Crystal & Space group & Functional & Permittivity at 633 nm (ε1) & Permittivity at 633 nm (ε2) \\
\hline
Cu8 Pd1 Sc3 & P3m1, trigonal & r²SCAN & -3.9 & 16 \\
Ge4 Pd3 Pt1 Y2 & P-4m2, tetragonal & r²SCAN & -8.3 & 13 \\
YNb2Ge2 & I4/mmm & r²SCAN & 7.7 & 25 \\
Co3 Cu3 Se8 & R-3m, rhombohedral & r²SCAN & 4.9 & 16 \\
Al1 Mg4 Rh2 Si1 & P-6m2, hexagonal & r²SCAN & 2.2 & 14 \\
Al1 Ca1 In2 Pd4 & R-3m, rhombohedral & r²SCAN & -7.8 & 8.8 \\
Bi2 F11 Zr1 & Ibam, orthorhombic & r²SCAN & 1.7 & 0.71 \\
ScCoGe & P4/nmm & r²SCAN & 3.2 & 15 \\
Rh2 Y2 Zr3 & C2/m, monoclinic & r²SCAN & -2.8 & 22 \\
F12 K4 Mg3 Na1 & Im-3m, cubic & r²SCAN & 1.6 & 0.04 \\
WMo & Imma & r²SCAN & 5.7 & 29 \\
As1 La8 Sb4 Te3 & R-3m, rhombohedral & r2SCAN+rVV10 & 9.4 & 5.8 \\
Cu4 Pd1 Ti1 & F-43m, cubic & r²SCAN & 5.9 & 22 \\
Au1 Co1 V6 & Pm-3, cubic & r²SCAN & -12 & 37 \\
Sn11 Y5 & Immm, orthorhombic & r²SCAN & -8.3 & 23 \\
Ag1 Cu1 Y4 & P4/mmm, tetragonal & r²SCAN & -3.6 & 12 \\
Sc4ZnSnN2 & P-6m2 & r²SCAN & -1.5 & 12 \\
EuB6 (europium hexaboride) & Pm-3m, cubic & r²SCAN & 6.3 & 2.5 \\
Ba2 In2 Zn15 & R-3m, rhombohedral & r²SCAN & -20 & 40 \\
B33 HfNi & Cmcm, orthorhombic & r²SCAN & -0.94 & 19 \\
Co1 Mo1 Pt1 V1 & Pmmm, orthorhombic & r²SCAN & -1.3 & 33 \\
Ag15 Al1 Mg4 & P4/mmm, tetragonal & r²SCAN & -15 & 1.8 \\
Cu1 Ga1 Ti2 & P4/mmm, tetragonal & r²SCAN & 2.0 & 16 \\
Nb3 Ru4 Ta1 & P4/mmm, tetragonal & r²SCAN & 6.8 & 26 \\